Calculated properties

We ran DFT (r2SCAN) on interstitial F in Ti2TaC2 in C2/c and found that its binding energy of a single interstitial F atom is 3.66 eV, its V(host + one F atom) − V(host) is 3.4 Å3 and its Δμ_tot of the cell upon incorporation of a single F atom is 0.00 μ_B.

We ran r²SCAN+rVV10 on interstitial F in In3BiTe2 in I4/mmm and found that its binding energy of a single interstitial F atom is 2.50 eV, its V(host + one F atom) − V(host) is 19.1 Å3 and its Δμ_tot of the cell upon incorporation of a single F atom is 0.00 μ_B.